DFT results

We ran RPBE on the (114) surface of Pd4Au3Zn (I4/mmm) and found that its ΔE_ads of undissociated H2S at the RPBE level is -0.36 eV.